C₇HfSi₆ [No. 160]
functional: MACE-MPA-0 (machine-learned potential)
atomic volume: 11.4 Å³ per atom

CsAu4Se3 [P4/mmm]
functional: PET-OMAD-S (machine-learned potential)
atomic volume: 23.8 Å³ per atom

Ba₂O₆SnTi [No. 25], (001)-plane biaxial strain: -2%
functional: CHGNet 0.3.0+D3(BJ) (machine-learned potential)
atomic volume: 13.5 Å³ per atom

2H delafossite CuO₂Y, at 12 gigapascals
functional: PET-OMAD-S (machine-learned potential)
atomic volume: 13.8 Å³ per atom